Computed values

When the MoN/o-Hf0.5Zr0.5O2/MoN stack in short circuit ((001)-oriented Pca2_1 film, N-terminated (0001) electrodes) (8 cation planes thick, ordered alloy, NiAs-type MoN strained to fit the film, abrupt single-domain model, polarization counted from cubic fluorite) is calculated with LDA on r2SCAN+rVV10 geometries (remark: the same calculation in HSE06 missed its lab check; the electrode is strained by up to 8.1%; an electrode reconstructed), the depth of the valence-band maximum below the electrode Fermi level (P toward the interface) is 1.22 eV.

We ran PBEsol on r2SCAN+rVV10 geometries on a shorted capacitor of polar (Pca21) HfO2 (001) between Pt(111) electrodes (8 cation planes thick, fcc Pt strained to fit the film, abrupt single-domain model, polarization counted from cubic fluorite) (remark: the same calculation in HSE06 missed its lab check; the electrode is strained by up to 6.2%; an electrode reconstructed) and found that its depth of the valence-band maximum below the electrode Fermi level (P toward the interface) is 1.25 eV.